First-principles data

Formula & Theory & Remark & Result \\
\hline
Si$_{0.58}$Ta$_{0.31}$Sc$_{0.11}$O$_{2.1}$ glass & a learned potential & - & density 3.856 g/cc; number density 64.91 atoms/nm³; cation coordination number (average) 4.527 \\
In$_{0.17}$Sn$_{0.09}$As$_{0.14}$Se$_{0.6}$ glass & r2SCAN+rVV10 & a learned potential made the glass & density 5.111 g/cc; Young's modulus 25.2 GPa; average number of nearest neighbors per atom 3.20; average bond length 2.636 Å; E$_{form}$ -0.337 eV per atom \\